Relaxed structures from a DFT study of AlCl3 adsorbed on Al/Sc-terminated Al3Sc(111) precovered with 8.6 Cl per nm²

They can include metastable forms and reference structures, such as a clean host or a free molecule. Learned potentials proposed many of the starting structures, and made any amorphous part.

A slab (Al49Cl13Sc16), relaxed in rev-vdW-DF2 with the first 32 atoms held:
78
Lattice="11.5808 0 0 -5.7904 10.0292 0 0 0 25" pbc="T T F"
Sc 0 0 6
Al 2.895 0 6
Sc 5.79 0 6
Al 8.686 0 6
Al -1.448 2.507 6
Al 1.448 2.507 6
Al 4.343 2.507 6
Al 7.238 2.507 6
Sc -2.895 5.015 6
Al 0 5.015 6
Sc 2.895 5.015 6
Al 5.79 5.015 6
Al -4.343 7.522 6
Al -1.448 7.522 6
Al 1.448 7.522 6
Al 4.343 7.522 6
Al 1.448 0.836 8.364
Al 4.343 0.836 8.364
Al 7.238 0.836 8.364
Al 10.133 0.836 8.364
Sc 0 3.343 8.364
Al 2.895 3.343 8.364
Sc 5.79 3.343 8.364
Al 8.686 3.343 8.364
Al -1.448 5.85 8.364
Al 1.448 5.85 8.364
Al 4.343 5.85 8.364
Al 7.238 5.85 8.364
Sc -2.895 8.358 8.364
Al 0 8.358 8.364
Sc 2.895 8.358 8.364
Al 5.79 8.358 8.364
Al 5.843 1.639 10.747
Al 0.001 1.677 10.731
Sc 2.932 1.681 10.703
Al -1.485 4.184 10.691
Al 4.301 4.206 10.738
Al 7.257 4.208 10.749
Al -2.885 6.671 10.717
Al -4.375 9.223 10.731
Al 1.411 9.185 10.744
Al 4.37 9.227 10.66
Sc 8.707 1.674 10.753
Al 1.458 4.187 10.775
Sc -0.02 6.661 10.792
Al 2.902 6.671 10.778
Sc 5.785 6.707 10.785
Al -1.428 9.231 10.76
Al 1.387 2.455 12.922
Al 2.935 9.918 12.894
Al 2.871 0.021 13.037
Al 4.429 2.589 12.982
Al 5.814 4.956 13.013
Al -1.55 7.549 12.999
Al 1.44 7.567 13.031
Al -4.323 7.654 13.001
Al 7.261 2.525 13.064
Al -0.025 4.869 13.101
Al 4.244 7.578 13.074
Sc 11.536 0.052 13.193
Al -1.455 2.586 13.174
Sc 8.664 5.049 13.195
Sc 5.805 0.022 13.296
Sc 2.868 5 13.293
Cl 3.639 3.206 15.027
Cl -1.899 6.533 15.043
Cl 6.57 8.524 15.044
Cl 3.875 0.007 15.083
Cl 10.488 1.383 15.144
Cl 6.945 1.575 15.096
Cl 0.981 5.011 15.119
Cl 6.877 4.984 15.053
Cl 3.928 6.563 15.083
Cl 0.964 8.368 15.094
Cl -3.15 8.228 18.248
Al -1.067 8.285 18.241
Cl 5.718 0.086 18.292
Cl 0.016 6.511 18.375

A slab (Al49Cl13Sc16), relaxed in rev-vdW-DF2 with the first 32 atoms held:
78
Lattice="11.5808 0 0 -5.7904 10.0292 0 0 0 25" pbc="T T F"
Sc 0 0 6
Al 2.895 0 6
Sc 5.79 0 6
Al 8.686 0 6
Al -1.448 2.507 6
Al 1.448 2.507 6
Al 4.343 2.507 6
Al 7.238 2.507 6
Sc -2.895 5.015 6
Al 0 5.015 6
Sc 2.895 5.015 6
Al 5.79 5.015 6
Al -4.343 7.522 6
Al -1.448 7.522 6
Al 1.448 7.522 6
Al 4.343 7.522 6
Al 1.448 0.836 8.364
Al 4.343 0.836 8.364
Al 7.238 0.836 8.364
Al 10.133 0.836 8.364
Sc 0 3.343 8.364
Al 2.895 3.343 8.364
Sc 5.79 3.343 8.364
Al 8.686 3.343 8.364
Al -1.448 5.85 8.364
Al 1.448 5.85 8.364
Al 4.343 5.85 8.364
Al 7.238 5.85 8.364
Sc -2.895 8.358 8.364
Al 0 8.358 8.364
Sc 2.895 8.358 8.364
Al 5.79 8.358 8.364
Al 5.843 1.639 10.748
Al 0.002 1.676 10.731
Sc 2.932 1.681 10.703
Al -1.485 4.184 10.691
Al 4.301 4.206 10.737
Al 7.257 4.207 10.749
Al -2.885 6.671 10.716
Al -4.375 9.222 10.732
Al 1.411 9.185 10.744
Al 4.37 9.227 10.66
Sc 8.707 1.674 10.753
Al 1.458 4.187 10.774
Sc -0.02 6.661 10.792
Al 2.902 6.671 10.778
Sc 5.786 6.706 10.785
Al -1.428 9.23 10.76
Al 1.387 2.455 12.922
Al 2.935 9.917 12.894
Al 2.871 0.021 13.037
Al 4.429 2.588 12.982
Al 5.814 4.956 13.013
Al -1.55 7.549 12.999
Al 1.44 7.567 13.031
Al -4.323 7.654 13.001
Al 7.261 2.524 13.065
Al -0.025 4.869 13.1
Al 4.245 7.578 13.074
Sc 11.536 0.052 13.193
Al -1.455 2.586 13.174
Sc 8.664 5.049 13.195
Sc 5.805 0.021 13.296
Sc 2.868 5 13.293
Cl 3.64 3.205 15.026
Cl -1.898 6.532 15.044
Cl 6.57 8.523 15.044
Cl 3.875 0.006 15.083
Cl 10.489 1.384 15.144
Cl 6.945 1.574 15.097
Cl 0.981 5.01 15.118
Cl 6.877 4.984 15.053
Cl 3.928 6.562 15.083
Cl 0.964 8.365 15.094
Cl -3.152 8.188 18.245
Al -1.069 8.229 18.24
Cl 5.726 0.025 18.291
Cl 0.003 6.449 18.38

A slab (Al49Cl13Sc16), relaxed in rev-vdW-DF2 with the first 32 atoms held:
78
Lattice="11.5808 0 0 -5.7904 10.0292 0 0 0 25" pbc="T T F"
Sc 0 0 6
Al 2.895 0 6
Sc 5.79 0 6
Al 8.686 0 6
Al -1.448 2.507 6
Al 1.448 2.507 6
Al 4.343 2.507 6
Al 7.238 2.507 6
Sc -2.895 5.015 6
Al 0 5.015 6
Sc 2.895 5.015 6
Al 5.79 5.015 6
Al -4.343 7.522 6
Al -1.448 7.522 6
Al 1.448 7.522 6
Al 4.343 7.522 6
Al 1.448 0.836 8.364
Al 4.343 0.836 8.364
Al 7.238 0.836 8.364
Al 10.133 0.836 8.364
Sc 0 3.343 8.364
Al 2.895 3.343 8.364
Sc 5.79 3.343 8.364
Al 8.686 3.343 8.364
Al -1.448 5.85 8.364
Al 1.448 5.85 8.364
Al 4.343 5.85 8.364
Al 7.238 5.85 8.364
Sc -2.895 8.358 8.364
Al 0 8.358 8.364
Sc 2.895 8.358 8.364
Al 5.79 8.358 8.364
Al 0.034 1.641 10.734
Sc 8.694 1.671 10.728
Al -1.497 4.196 10.723
Al 1.463 4.218 10.717
Al 4.311 4.162 10.742
Al 7.25 4.228 10.73
Al 2.908 6.652 10.715
Al -4.368 9.193 10.735
Al -1.409 9.247 10.694
Al 1.405 9.216 10.735
Al 4.367 9.224 10.731
Sc 2.903 1.67 10.75
Al 5.786 1.668 10.768
Al -2.883 6.672 10.754
Sc -0.012 6.708 10.751
Sc 5.778 6.684 10.76
Al 7.16 2.532 12.915
Al 1.427 2.523 12.989
Al -1.421 2.569 12.966
Al 5.78 4.935 13.044
Al 0.018 4.962 12.954
Al 4.252 7.516 12.985
Al -4.333 7.57 13
Al -1.53 7.566 13.026
Al 1.458 7.617 12.977
Al -2.837 9.957 12.982
Al 2.919 9.987 12.992
Al 4.282 2.633 13.181
Sc -2.9 5.021 13.248
Sc 2.868 5.03 13.192
Sc -5.772 10.019 13.21
Sc 5.74 0.033 13.285
Cl 7.021 1.498 14.901
Cl 0.933 1.595 14.975
Cl 9.633 3.327 15.019
Cl 1.034 5.007 14.973
Cl 6.824 5.05 15.041
Cl 3.921 6.49 15.02
Cl -1.891 6.616 15.044
Cl 0.853 8.335 15.035
Cl -4.811 8.369 15.045
Cl 3.939 9.926 15.018
Cl 3.964 0.281 15.543
Al 4.034 2.546 16.056
Cl 5.697 2.894 17.343
Cl 2.397 3.143 17.276

A slab (Al49Cl13Sc16), relaxed in rev-vdW-DF2 with the first 32 atoms held:
78
Lattice="11.5808 0 0 -5.7904 10.0292 0 0 0 25" pbc="T T F"
Sc 0 0 6
Al 2.895 0 6
Sc 5.79 0 6
Al 8.686 0 6
Al -1.448 2.507 6
Al 1.448 2.507 6
Al 4.343 2.507 6
Al 7.238 2.507 6
Sc -2.895 5.015 6
Al 0 5.015 6
Sc 2.895 5.015 6
Al 5.79 5.015 6
Al -4.343 7.522 6
Al -1.448 7.522 6
Al 1.448 7.522 6
Al 4.343 7.522 6
Al 1.448 0.836 8.364
Al 4.343 0.836 8.364
Al 7.238 0.836 8.364
Al 10.133 0.836 8.364
Sc 0 3.343 8.364
Al 2.895 3.343 8.364
Sc 5.79 3.343 8.364
Al 8.686 3.343 8.364
Al -1.448 5.85 8.364
Al 1.448 5.85 8.364
Al 4.343 5.85 8.364
Al 7.238 5.85 8.364
Sc -2.895 8.358 8.364
Al 0 8.358 8.364
Sc 2.895 8.358 8.364
Al 5.79 8.358 8.364
Al 0.016 1.652 10.745
Al 5.824 1.661 10.713
Sc 8.688 1.676 10.706
Al -1.508 4.201 10.688
Al 2.908 6.633 10.739
Sc 5.777 6.694 10.743
Al -1.438 9.22 10.733
Al 1.409 9.198 10.732
Al 4.352 9.241 10.742
Sc 2.91 1.675 10.777
Al 1.464 4.205 10.767
Al 4.337 4.17 10.77
Al 7.265 4.182 10.751
Al -2.897 6.633 10.753
Sc -0.009 6.684 10.763
Al -4.388 9.193 10.752
Al -1.437 2.618 12.925
Al 8.659 0.013 13.037
Al 1.379 2.511 13.005
Al 7.173 2.475 13.042
Al -0.011 4.934 13.033
Al 5.869 4.928 12.959
Al -4.33 7.549 13.012
Al -1.555 7.492 12.977
Al 1.478 7.592 12.991
Al 4.235 7.553 12.981
Al -2.868 9.963 12.991
Al 4.444 2.549 13.093
Sc -0.004 10.025 13.214
Sc 11.544 0.032 13.267
Sc 2.914 5.015 13.279
Sc 8.648 4.964 13.505
Cl 3.958 0.123 15.019
Cl 1.011 5.144 15.049
Cl 3.95 6.653 15.036
Cl 6.706 8.399 15.042
Cl 0.953 8.491 15.029
Cl 9.65 0.167 15.063
Cl 0.986 1.658 15.055
Cl 3.812 3.384 15.098
Cl -1.873 6.722 15.086
Cl 6.826 5.128 15.639
Cl -1.928 3.484 15.712
Cl 6.708 1.689 16.493
Al 7.755 3.5 16.843
Cl 8.021 4.115 18.824

A slab (Al49Cl13Sc16), relaxed in rev-vdW-DF2 with the first 32 atoms held:
78
Lattice="11.5808 0 0 -5.7904 10.0292 0 0 0 25" pbc="T T F"
Sc 0 0 6
Al 2.895 0 6
Sc 5.79 0 6
Al 8.686 0 6
Al -1.448 2.507 6
Al 1.448 2.507 6
Al 4.343 2.507 6
Al 7.238 2.507 6
Sc -2.895 5.015 6
Al 0 5.015 6
Sc 2.895 5.015 6
Al 5.79 5.015 6
Al -4.343 7.522 6
Al -1.448 7.522 6
Al 1.448 7.522 6
Al 4.343 7.522 6
Al 1.448 0.836 8.364
Al 4.343 0.836 8.364
Al 7.238 0.836 8.364
Al 10.133 0.836 8.364
Sc 0 3.343 8.364
Al 2.895 3.343 8.364
Sc 5.79 3.343 8.364
Al 8.686 3.343 8.364
Al -1.448 5.85 8.364
Al 1.448 5.85 8.364
Al 4.343 5.85 8.364
Al 7.238 5.85 8.364
Sc -2.895 8.358 8.364
Al 0 8.358 8.364
Sc 2.895 8.358 8.364
Al 5.79 8.358 8.364
Al 0.028 1.637 10.73
Al 5.796 1.658 10.739
Sc 8.673 1.68 10.739
Al -1.489 4.179 10.712
Al 1.479 4.208 10.732
Al 7.232 4.213 10.736
Al 2.91 6.648 10.723
Al -2.888 6.65 10.728
Sc -0.009 6.686 10.746
Sc 5.787 6.672 10.745
Al -4.392 9.181 10.731
Al -1.433 9.23 10.725
Al 1.398 9.21 10.717
Al 4.362 9.244 10.717
Sc 2.897 1.67 10.761
Al 4.332 4.189 10.759
Al -1.412 2.564 12.948
Al 4.275 7.546 12.902
Al 1.403 2.51 13.002
Al 7.156 2.548 12.999
Al 4.358 2.615 13.043
Al 0.047 4.949 12.961
Al -1.537 7.508 12.993
Al 7.232 7.525 13.028
Al 1.464 7.597 12.967
Al -2.882 9.933 12.984
Al 2.921 9.983 12.97
Sc 5.752 0.009 13.206
Sc -2.887 5.007 13.186
Al 5.899 4.984 13.19
Sc -5.783 10.026 13.248
Sc 2.902 5.019 13.251
Cl 3.659 6.795 14.923
Cl 3.857 0.133 15.02
Cl 9.681 0.056 15.013
Cl 6.822 1.483 14.963
Cl 0.99 1.642 15.044
Cl 9.517 3.359 14.96
Cl 0.973 4.999 15.024
Cl -2.08 6.591 15.032
Cl 0.736 8.292 14.989
Cl 6.65 8.332 15.048
Cl 3.976 3.475 15.462
Al 5.91 4.755 16.041
Cl 7.232 3.588 17.237
Cl 5.309 6.244 17.449
